* YSc2Al2N5 [C2/m]: r2SCAN hole mass (harmonic mean over directions) 0.478 m_e
* Al8C2S7O [Cm], -0.75% biaxial strain in the (010) plane: r2SCAN hole mass (harmonic mean over directions) 1.213 m_e, energy relative to the unstrained cell 0.834 meV/atom, mean in-plane stress, positive in tension -0.899 GPa
* Mg2BeCd3Te6 [P3m1, trigonal]: PBEsol hole mass (harmonic mean over directions) 0.275 m_e, shear modulus (Hill average) 13.90 GPa, Young's modulus (Hill average) 37.50 GPa, elastic constant C11 60.47 GPa, elastic constant C12 30.81 GPa
* CsBaBi [P4/nmm, tetragonal], at 3 GPa: r2SCAN hole mass (harmonic mean over directions) 0.674 m_e, shear modulus (Hill average) 3.79 GPa, Young's modulus (Hill average) 10.76 GPa, elastic constant C11 30.84 GPa, elastic constant C12 15.58 GPa
* AlSiO3 [P-31m, trigonal], +2% uniaxial strain along [1-100]: PBEsol hole mass (harmonic mean over directions) 0.813 m_e, energy relative to the unstrained cell 3.991 meV/atom, uniaxial stress, positive in tension 5.848 GPa
* Zr2Mo3WO16 [P1, triclinic], +1% biaxial strain in the (001) plane, other dimensions held: r2SCAN (remark: doubtful) hole mass (harmonic mean over directions) 2.163 m_e
* LiZnAs [P63mc]: M11-L hole mass (harmonic mean over directions) 0.240 m_e
* BeHg4S5 [R3m, rhombohedral]: r2SCAN (remark: doubtful: the gap is so narrow that the bands may be inverted) hole mass (harmonic mean over directions) 0.110 m_e
* C4H4AlI3N2 [P-1, triclinic]: LDA (remark: doubtful) hole mass (harmonic mean over directions) 1.802 m_e
* KSbTe2 [R3m]: r2SCAN hole mass (harmonic mean over directions) 0.815 m_e, shear modulus (Hill average) 15.97 GPa, Young's modulus (Hill average) 40.39 GPa, elastic constant C11 50.89 GPa, elastic constant C12 18.16 GPa
* ordered W0.5Mo0.5O3 [R3m, rhombohedral]: mTASK (remark: doubtful) hole mass (harmonic mean over directions) 1.644 m_e
* Ba3Sc2Cu2O5S2 [I4/mmm, tetragonal], -1% biaxial strain in the (110) plane: r2SCAN hole mass (harmonic mean over directions) 1.242 m_e, energy relative to the unstrained cell 2.119 meV/atom, mean in-plane stress, positive in tension -1.831 GPa
* Ta3N5 [Cmcm, orthorhombic]: LDA hole mass (harmonic mean over directions) 0.522 m_e
* C4H6N2S2Sn [Pmmn, orthorhombic], at 3 GPa: r2SCAN+D3(BJ) (remark: doubtful) hole mass (harmonic mean over directions) 2.416 m_e
* Sn2GeSeTe2 [P3m1, trigonal]: PBEsol (remark: doubtful: the gap is so narrow that the bands may be inverted) hole mass (harmonic mean over directions) 0.110 m_e
* Sc4Al3N7 [R3m, rhombohedral]: r2SCAN+rVV10 hole mass (harmonic mean over directions) 0.463 m_e